First-principles data

When the reaction Si-O + H2 → Si-H + H-O of one molecule with one Si-O bond in amorphous SiO2 of low density (at one 1.61 Å bond picked as typical, with the attacked Si bonded to 4 O, and the leaving O to 2 Si at an angle of 146° to the bond) is calculated with r2SCAN+rVV10 (remark: the glass is a bond-switching model), the zero-point vibrational energy correction for the pre-reactive complex with respect to the separated molecule and glass is 0.08 eV.
When the reaction Ge-Se + H2O → Ge-OH + H-Se of one molecule with one Ge-Se bond in vitreous GeSe (one site chosen for a low TS energy: bond length 2.43 Å, Ge under attack bound to 2 Se and 2 Ge, departing Se bound to 2 Ge, ∠Ge–Se–Ge = 94°) is calculated with r2SCAN+rVV10 (remark: a learned potential made the glass), the zero-point vibrational energy correction for the pre-reactive complex with respect to the separated molecule and glass is 0.06 eV and the zero-point energy correction to the reaction energy (relative to the free gas and the empty glass) is -0.01 eV.
We ran r2SCAN+rVV10 on the reaction Hf-O + H2 → Hf-H + H-O of one molecule with one Hf-O bond in amorphous HfAl2O5 (at one 2.09 Å bond picked for a low transition state, with the attacked Hf bonded to 6 O, and the leaving O to 2 Al and 1 Hf at angles of 99° and 111° to the bond) (remark: a learned potential made the glass) and found that its zero-point vibrational energy correction for the pre-reactive complex with respect to the separated molecule and glass is 0.20 eV.
When the reaction P-O + H2S → P-SH + H-O of one molecule with one P-O bond in glassy phosphosilicate network of composition Si32P4O74 with 0.125 P atoms per Si (at a single typical bond 1.55 Å long, where the attacked phosphorus has 4 P–O bonds and the leaving oxygen has 1 O–P and 1 O–Si bonds 152° apart) is calculated with r2SCAN+rVV10 (remark: the glass is a bond-switching model), the zero-point vibrational energy correction for the pre-reactive complex with respect to the separated molecule and glass is 0.09 eV and the zero-point energy correction to the reaction energy (relative to the free gas and the empty glass) is 0.12 eV.